Computed values

Task: estimate the r2SCAN molecular dynamics result for one impact of a neutral 50 eV Ar atom on rearranged form of amorphous Si3N4 with NH2 and NH (incident along the normal, on a line that passes 1.32 Å from N 3.1 Å below the top and 1.86 Å from N 2.8 Å below the top, slab at 0 K, depths below the host's highest atom, negative above it) (remark: one trajectory, not a mean; a learned potential made the glass).
Answer: change in potential energy ΔU at t = 260 fs 20.69 eV

Q: What does r2SCAN-D4//ωB97X-D3(BJ) give for the gas-phase dissociative electron attachment e⁻ + Cu(OH)(iPr-amd) → Cu(iPr-amd)⁻ (rearranged) + OH (iPr-amd: N,N'-diisopropylacetamidinato) (remark: not checked against measurements; the double hybrid and the other functionals disagree)?
A: The thermochemical threshold at 0 K is 2.48 eV.

Task: estimate the r2SCAN+rVV10//rev-vdW-DF2 result for the elementary step IrCl(CO)₃* → Ir(CO)₃* + Cl* on CH₃-covered Ir(111) with 5.8 preadsorbed CH₃ per nm² (1.03 nm² cell) (remark: the same calculation in rev-vdW-DF2 missed its lab check on clean surfaces' barriers; an adsorbed state may be short-lived; no saddle, as the path falls straight to the products).
Answer: energy barrier of the proposed pathway from the adsorbed reactant 0.17 eV

Task: estimate the LDA on r2SCAN+rVV10 geometries result for a freestanding (011)-oriented HfO₂ thin film 8 cation layers thick, cut from the ferroelectric orthorhombic Pca2_1 phase (polar axis c, with 1 × (3 O replaced by 2 N) on each face per 37 Å² cell) (remark: not checked against measurements).
Answer: vacuum-level shift on going from the negatively to the positively polarised face -0.61 eV

Q: What does PBEsol (partly with r2SCAN force constants) + T-matrix and Boltzmann transport give for C on N's site in wurtzite AlN (space group P63mc) (charge +5, C relaxed off the site, like an interstitial beside a vacancy, no free-carrier scattering, 1e20 defects/cm³) (remark: the same calculation in r2SCAN missed its lab check on dopants that give free carriers; the defect's scattering is probably a little low)?
A: The 300 K lattice thermal conductivity k⊥c is 85.2 W/m-K and the c-axis lattice thermal conductivity κL at room temperature is 83.3 W/m-K.

Task: estimate the HSE06-D3(BJ)//r2SCAN+rVV10 result for the reaction Al-O-H* + SiMe3(NMe2) → Al-O-SiMe3* + HNMe2 (next cycle's ligand exchange; following O-H* + AlMe3 → O-AlMe2* + CH4 and then O-AlMe2* + H2O → O-AlMe(OH)* + CH4 and then O-AlMe(OH)* + H2O → O-Al(OH)2* + CH4; the grafted Al is bonded to one O and one OH of the surface) on low-cristobalite SiO₂(101) carrying 4.9 single (Q³) SiOH groups per 100 Å² (1.63 nm² cell) (remark: r2SCAN+rVV10 missed its lab check on barriers; a higher saddle may lie on the way; the barrier may be largely the molecule's release from another site; the saddle covers only a later part of the step; the saddle covers only part of the step; the starting surface has a lower form).
Answer: reverse barrier from the adsorbed products 1.13 eV

Q: What does r2SCAN on HSE06 geometries give for Cd on Ti's site in tetragonal SrTiO3 (space group I4/mcm) (charge -1, spin 1/2, about C1 symmetry, nucleus: O with 2 Ti at 1.89 to 2.06 Å and 2 Sr at 2.72 to 2.74 Å, 2.69 Å from the atom with the most spin) (remark: this charge is never the stable one; some of the distortion may be the host's own; the sign means little, as η is near 1)?
A: The ¹⁷O quadrupole coupling constant is 1.09 MHz.

Q: What does ωB97M-V with measured sublimation enthalpies give for the reaction 3 MoO2Br2(g) + 8 CH3OH(g) → Mo(s) + 2 MoOBr3(g) + 8 HCHO(g) + 4 H2(g) + 4 H2O(g) (remark: this method missed its lab check)?
A: The enthalpy change of the reaction at 298 K is 6.12 eV.

Q: What does r2SCAN+rVV10 give for the reaction O-ZrCl3* + H2O → O-ZrCl2(OH)* + HCl (co-reactant's ligand exchange; following O-H* + ZrCl4 → O-ZrCl3* + HCl; the grafted Zr is bonded to one O and two OH of the surface) on hydroxylated α-Al2O3(0001), with 15.3 bridging OH per nm² (1.37 nm² cell)?
A: The position of the slab's highest filled level on the vacuum scale prior to the reaction step is -7.09 eV, the slab LUMO energy relative to vacuum before the reaction step is -2.83 eV, the E_HOMO (slab, vs. vacuum, after reaction, any gas product removed) is -6.64 eV and the post-reaction slab LUMO (vs. vacuum, any volatile product removed) is -1.97 eV.

Q: What does hybrid DFT (HSE06) give for Mg on Si's site next to interstitial C in 4H-SiC (space group P63mc) (4H polytype, charge +1, spin 1/2, on the quasi-cubic site of Si, about Cs symmetry, nucleus: C with 3 C at 1.52 to 1.66 Å and 1 Mg at 1.91 Å, part of the defect and with the most spin)?
A: The ¹³C hyperfine tensor eigenvalue with the smallest absolute value is 131 MHz, the principal ¹³C hyperfine coupling constant of intermediate magnitude is 131 MHz, the ¹³C hyperfine principal value Azz (largest in magnitude) is 300 MHz and the core polarisation term of the ¹³C isotropic HFCC is -65.3 MHz.

Task: estimate the DFT (r2SCAN) result for an O atom (neighbours In at 2.08 Å (which has 5 O), In at 2.08 Å (6 O), Zn at 2.15 Å (5 O), In at 2.50 Å (5 O); 3.76 Å from the defect) at an O vacancy (charge 0; the missing O was bonded to 3 In and 1 Ga; nearest metals In at 1.7 Å, In at 2.3 Å, Ga at 2.5 Å, Ga at 2.8 Å and In at 2.8 Å) in amorphous In-Ga-Zn oxide (In:Ga:Zn = 2:3:1) (remark: not checked against measurements; a learned potential made the glass; with the core hole its sign may differ).
Answer: initial-state contribution to the O 1s binding energy shift from the average over O atoms in the defect-free film -0.41 eV and initial-state chemical shift of the O 1s XPS binding energy from the same atom's defect-free value -0.63 eV

Task: estimate the DFT (PBEsol) result for antipolar orthorhombic (Pbca) ZrO₂ co-doped with 3.12 cat.% Y and 3.12 cat.% V (stress-free, one quasi-random Zr30YVO64 cell) (remark: not checked against measurements).
Answer: pseudocubic short-axis length 5.020 Å, intermediate pseudocubic lattice parameter 5.073 Å and longest cell edge in the pseudocubic setting 5.246 Å

Q: What does RPBE on r2SCAN+rVV10 geometries give for a short-circuited Ru(0001)/HfO₂(111)/Ru(0001) capacitor with a polar Pca2_1 film (6 cation planes thick, hcp Ru strained to fit the film, abrupt single-domain model, polarization counted from cubic fluorite, with 1 O removed for each outermost cation at its top interface) (remark: not checked against measurements)?
A: The change in mean electron barrier of both interfaces on polarization reversal (Pup − P_down) is -0.28 eV and the energy asymmetry between the polar states, E(Pup) − E(P_down) is 0.24 J/m².

Task: estimate the r2SCAN+rVV10//rev-vdW-DF2 result for adsorbed SiHCl₃ → adsorbed SiHCl₂ + adsorbed Cl on Ni/Si-terminated NiSi(111) bearing 1.9 Me-amd ligands per nm² (1.54 nm² cell, Me-amd: N,N'-dimethylacetamidinate) (remark: the same calculation in rev-vdW-DF2 missed its lab check on clean surfaces' barriers; the layer rearranges into a higher form than its reference, and a lower one may exist; the search may have missed a lower arrangement of the layer; the path may rise further; only an estimate, as no saddle converged).
Answer: activation barrier relative to the adsorbed reactant 0.80 eV, reverse activation barrier from the separately adsorbed products 1.85 eV and transition-state energy relative to the gas-phase reactant 0.17 eV

Task: estimate the DFT (r2SCAN) result for Zn_Ga–N_O in beta-Ga₂O₃ (charge 0, on the O site with 3 Ga at 1.84 to 1.94 Å and the Ga site with 4 O at 1.84 to 1.87 Å, atom: Ga with 3 O at 1.84 to 1.87 Å and 1 N at 1.93 Å, 1.9 Å from the defect).
Answer: ground-state Bader charge of Ga 1.84 e and Bader charge difference Δq of Ga (defective minus pristine crystal) -0.07 e

Task: estimate the r2SCAN+rVV10 result for layered hexagonal phase of AlN containing beryllium at 8.33% and zirconium at 8.33% of the cation sites, constrained to stay flat (stress-free, one quasi-random Al40Be4Zr4N48 cell).
Answer: average Bader charge of Al 2.52 e, average Bader charge of Be 1.75 e, average Bader charge of Zr 2.31 e and average Bader charge of N -2.44 e